Calculated properties

[rev-vdW-DF2] Ge2TeSe (P4/mmm) (remark: doubtful): ΔE_mix vs. Fm-3m GeTe and Fm-3m GeSe = 32.51 meV/atom